First-principles data

We ran WC on tetragonal indium monophosphide (P42/mnm) and found that its theoretical bandgap is 0.63 eV. When InP (zinc blende, F-43m) is measured, the band gap is 1.34 eV (300 K). We ran r²SCAN+D3(BJ)-ATM on a fluorine-on-oxygen substitution in cubic niobium(II) oxide (Pm-3m) (1/12 substitution) and found that its N(E) within ~0.4 eV of EF is 0.443 states/eV per atom. When orthorhombic Sc4CSe2S (Cmmm) is calculated with PBEsol, the N(E) within ~0.4 eV of EF is 0.350 states/eV per atom, the Voigt–Reuss–Hill shear modulus is 67.76 GPa, the polycrystalline Young's modulus (Hill) is 167.1 GPa, the highest zone-center phonon frequency of the computed cell is 459.0 cm^-1, the alloy formation enthalpy from the Cmmm parent compounds Sc4CSe3 and Sc4CS3 is 62.33 meV atom⁻¹ and the Poisson's ratio (Hill) is 0.233. When tetragonal WSc (P4/nmm) is calculated with PBEsol, the ΔHf is 0.10 eV per atom. When the trigonal Sn3In3Au3Pd(11-20) surface (P3m1) (8.9 Å thick film) is calculated with HSE06 (remark: doubtful), the N(E) within ~0.2 eV of EF is 0.389 states/eV per atom. When monoclinic barium silicide (C2/m) is calculated with PBEsol, the min. internuclear distance is 2.414 Å. We ran MACE-MPA-0 (machine-learned potential) on a molybdenum-on-indium substitution in phi-In2Ag (I4/mcm) (1/16 substitution) and found that its substitutional energy is 2.18 eV. We ran HSE12 on Nb3W3Mo2 (Immm) and found that its theoretical bandgap is 0.00 eV. When the (010) surface of InGaPAs (Pmm2) (14.2 Å film) is calculated with r2SCAN, the theoretical direct gap Eg,dir is 1.062 eV. When the tetragonal SnAg2BeTe4(100) surface (I-42m) (9.1 Å thick film) is calculated with SOGGA, the ionization potential is 4.73 eV. When a neutral Co-on-Ga antisite (8-fold site) in Co4Ga3Sn (R-3m) (32-atom cell) is calculated with PBEsol, the N(E) within ~0.4 eV of EF is 0.688 states/eV per atom, the DOS spin polarization near EF is -10.06 %, the total magnetic moment per cell is 10.15 μB and the largest atomic spin magnetic moment is 1.664 μB. When orthorhombic BiCoLa4Sb (Amm2) is calculated with vdW-DF-cx, the theoretical bandgap is 0.00 eV. We ran optB88-vdW on the orthorhombic lithium aluminum diselenide(010) surface (Pna21) (16.5 Å thick film) (remark: doubtful: it includes the strain energy of another functional's geometry) and found that its γ_surf is 0.64 J m-2. We ran PBEsol on the monoclinic CoBa2B2O6(100) surface (C2/m) (4.2 Å thick film) (remark: not the ground state) and found that its ionization potential is 2.56 eV. We ran r²SCAN+rVV10 on monoclinic FeSc4Te (C2/c) (remark: doubtful: it includes the strain energy of another functional's geometry) and found that its ΔHf is -0.45 eV per atom. We ran TPSS on monoclinic Ag2CoY8 (C2/m) and found that its N(E) within ~0.4 eV of EF is 0.995 states/eV per atom.